{"compound": "triclinic ordered In0.8Ga0.2", "space_group": "No. 2", "method": "DFT-r2SCAN", "elastic constant (C11) [GPa]": 45.0, "elastic constant (C12) [GPa]": 40.9, "elastic constant (C13) [GPa]": 36.0, "elastic constant (C22) [GPa]": 50.7, "elastic constant (C23) [GPa]": 37.5, "elastic constant (C33) [GPa]": 49.1}
{"compound": "tetragonal MgGd2Ge2", "space_group": "No. 127", "method": "DFT-r2SCAN", "elastic constant (C11) [GPa]": 125, "elastic constant (C12) [GPa]": 43.8, "elastic constant (C13) [GPa]": 50.1, "elastic constant (C33) [GPa]": 137, "elastic constant (C44) [GPa]": 76.6, "elastic constant (C66) [GPa]": 67.7}
{"compound": "monoclinic SrSn2Br6·5H2O", "space_group": "No. 15", "method": "r²SCAN+rVV10", "elastic constant (C46) [GPa]": -0.7}
{"compound": "monoclinic CoNiAgF6", "space_group": "No. 15", "method": "r²SCAN+U", "elastic constant (C44) [GPa]": 14.8, "elastic constant (C55) [GPa]": 13.8, "elastic constant (C66) [GPa]": 22.3, "elastic constant (C15) [GPa]": 2.4, "elastic constant (C25) [GPa]": -8.6, "elastic constant (C35) [GPa]": -1.7}
{"compound": "orthorhombic ordered Ta0.5Nb0.5", "space_group": "No. 65", "method": "DFT-r2SCAN", "elastic constant (C44) [GPa]": 57.5, "elastic constant (C55) [GPa]": 42.1, "elastic constant (C66) [GPa]": 45.8}
{"compound": "orthorhombic In6MgSc5", "space_group": "No. 71", "method": "DFT-r2SCAN", "elastic constant (C11) [GPa]": 124, "elastic constant (C12) [GPa]": 51.3, "elastic constant (C13) [GPa]": 29.7, "elastic constant (C22) [GPa]": 109, "elastic constant (C23) [GPa]": 53.4, "elastic constant (C33) [GPa]": 122}
{"compound": "orthorhombic Ru2BaSi2", "space_group": "No. 70", "method": "DFT-r2SCAN", "elastic constant (C44) [GPa]": 53.9, "elastic constant (C55) [GPa]": 64.7, "elastic constant (C66) [GPa]": 50.6}
{"compound": "orthorhombic Zr2O3 (dizirconium trioxide)", "space_group": "No. 62", "method": "DFT-r2SCAN", "elastic constant (C44) [GPa]": 150, "elastic constant (C55) [GPa]": 137, "elastic constant (C66) [GPa]": 132}
{"compound": "orthorhombic PdSrS2", "space_group": "No. 63", "method": "DFT-r2SCAN", "remark": "elastically unstable", "elastic constant (C11) [GPa]": 96.6, "elastic constant (C12) [GPa]": 35.0, "elastic constant (C13) [GPa]": 14.8, "elastic constant (C22) [GPa]": 93.1, "elastic constant (C23) [GPa]": 30.5, "elastic constant (C33) [GPa]": 75.1}
{"compound": "monoclinic Pt3NiSi4", "space_group": "No. 11", "method": "DFT-r2SCAN", "elastic constant (C46) [GPa]": -7.8}
{"compound": "Ti2WGe6", "space_group": "C222", "method": "DFT-r2SCAN", "elastic constant (C11) [GPa]": 287, "elastic constant (C12) [GPa]": 57.9, "elastic constant (C13) [GPa]": 67.3, "elastic constant (C22) [GPa]": 287, "elastic constant (C23) [GPa]": 62.4, "elastic constant (C33) [GPa]": 375}
{"compound": "RbMoCl6", "space_group": "Cm", "method": "r²SCAN+U+rVV10", "elastic constant (C46) [GPa]": 0.6}
{"compound": "monoclinic ordered LaGe0.25Si0.75", "space_group": "No. 8", "method": "DFT-r2SCAN", "elastic constant (C46) [GPa]": -0.7}
{"compound": "Tl2CoF4", "space_group": "C2/m", "method": "r²SCAN+U", "remark": "elastically unstable", "elastic constant (C46) [GPa]": -0.2}
{"compound": "triclinic C9H14CdN3NaO10", "space_group": "No. 2", "method": "r²SCAN+rVV10", "elastic constant (C44) [GPa]": 13.3, "elastic constant (C55) [GPa]": 9.6, "elastic constant (C66) [GPa]": 17.8, "elastic constant (C14) [GPa]": 6.3, "elastic constant (C15) [GPa]": 4.1, "elastic constant (C16) [GPa]": 4.4}
{"compound": "monoclinic Ag3Pt2La2", "space_group": "No. 12", "method": "DFT-r2SCAN", "elastic constant (C44) [GPa]": 37.1, "elastic constant (C55) [GPa]": 27.9, "elastic constant (C66) [GPa]": 29.9, "elastic constant (C15) [GPa]": -5.9, "elastic constant (C25) [GPa]": 7.9, "elastic constant (C35) [GPa]": -5.8}
{"compound": "triclinic C13H7Cl3O3", "space_group": "No. 2", "method": "r²SCAN+rVV10", "elastic constant (C45) [GPa]": -1.5, "elastic constant (C46) [GPa]": -1.5, "elastic constant (C56) [GPa]": -0.9}
{"compound": "monoclinic MgTeO4", "space_group": "No. 13", "method": "DFT-r2SCAN", "elastic constant (C44) [GPa]": 90.3, "elastic constant (C55) [GPa]": 88.4, "elastic constant (C66) [GPa]": 93.3, "elastic constant (C15) [GPa]": 24.2, "elastic constant (C25) [GPa]": 6.7, "elastic constant (C35) [GPa]": 37.2}
{"compound": "orthorhombic Cd3Tb2Ba4S10", "space_group": "No. 36", "method": "r²SCAN+rVV10", "elastic constant (C44) [GPa]": 21.3, "elastic constant (C55) [GPa]": 32.1, "elastic constant (C66) [GPa]": 28.5}
{"compound": "tetragonal RuMnNb6", "space_group": "No. 139", "method": "DFT-r2SCAN", "elastic constant (C11) [GPa]": 234, "elastic constant (C12) [GPa]": 157, "elastic constant (C13) [GPa]": 126, "elastic constant (C33) [GPa]": 288, "elastic constant (C44) [GPa]": 47.9, "elastic constant (C66) [GPa]": 60.5}
{"compound": "monoclinic Nb5TaC6", "space_group": "No. 12", "method": "DFT-r2SCAN", "elastic constant (C11) [GPa]": 593, "elastic constant (C12) [GPa]": 162, "elastic constant (C13) [GPa]": 194, "elastic constant (C22) [GPa]": 594, "elastic constant (C23) [GPa]": 193, "elastic constant (C33) [GPa]": 561}
{"compound": "Sr2CuAs2", "space_group": "C2/m", "method": "r²SCAN+rVV10", "elastic constant (C44) [GPa]": 38.0, "elastic constant (C55) [GPa]": 47.1, "elastic constant (C66) [GPa]": 26.4, "elastic constant (C15) [GPa]": -10.8, "elastic constant (C25) [GPa]": -0.5, "elastic constant (C35) [GPa]": -2.2}
{"compound": "Bi5S8", "space_group": "F-43m", "method": "r²SCAN+rVV10", "elastic constant (C11) [GPa]": 46.5, "elastic constant (C12) [GPa]": 31.1, "elastic constant (C44) [GPa]": 6.2}
{"compound": "tetragonal La2BaSe4", "space_group": "No. 122", "method": "r²SCAN+rVV10", "elastic constant (C11) [GPa]": 111, "elastic constant (C12) [GPa]": 34.7, "elastic constant (C13) [GPa]": 28.9, "elastic constant (C33) [GPa]": 118, "elastic constant (C44) [GPa]": 28.2, "elastic constant (C66) [GPa]": 22.8}
{"compound": "MoP3O9", "space_group": "Cc", "method": "r²SCAN+U", "elastic constant (C46) [GPa]": 10.4}
{"compound": "orthorhombic GaMo5Nb6", "space_group": "No. 71", "method": "DFT-r2SCAN", "elastic constant (C44) [GPa]": 70.3, "elastic constant (C55) [GPa]": 93.2, "elastic constant (C66) [GPa]": 68.8}
{"compound": "trigonal Y3AsSe2", "space_group": "No. 164", "method": "DFT-r2SCAN", "elastic constant (C11) [GPa]": 144, "elastic constant (C12) [GPa]": 42.5, "elastic constant (C13) [GPa]": 60.6, "elastic constant (C33) [GPa]": 123, "elastic constant (C44) [GPa]": 67.5, "elastic constant (C14) [GPa]": 26.1}
{"compound": "monoclinic AuY6Se5", "space_group": "No. 12", "method": "DFT-r2SCAN", "elastic constant (C11) [GPa]": 127, "elastic constant (C12) [GPa]": 36.4, "elastic constant (C13) [GPa]": 51.0, "elastic constant (C22) [GPa]": 127, "elastic constant (C23) [GPa]": 51.6, "elastic constant (C33) [GPa]": 111}
{"compound": "Fe(SCN)2", "space_group": "C2/m", "method": "r²SCAN+rVV10", "elastic constant (C46) [GPa]": 1.7}
{"compound": "orthorhombic NbOF3 (niobium oxide trifluoride)", "space_group": "No. 63", "method": "r²SCAN+rVV10", "elastic constant (C11) [GPa]": 46.8, "elastic constant (C12) [GPa]": 6.8, "elastic constant (C13) [GPa]": 10.3, "elastic constant (C22) [GPa]": 246, "elastic constant (C23) [GPa]": 176, "elastic constant (C33) [GPa]": 255}
{"compound": "rhombohedral In2Hf5C3", "space_group": "No. 166", "method": "DFT-r2SCAN", "elastic constant (C11) [GPa]": 327, "elastic constant (C12) [GPa]": 74.6, "elastic constant (C13) [GPa]": 70.6, "elastic constant (C33) [GPa]": 279, "elastic constant (C44) [GPa]": 97.9, "elastic constant (C14) [GPa]": 1.0}
{"compound": "triclinic NbMnMg2O6", "space_group": "No. 1", "method": "r²SCAN+U", "elastic constant (C45) [GPa]": -2.3, "elastic constant (C46) [GPa]": -1.2, "elastic constant (C56) [GPa]": -2.6}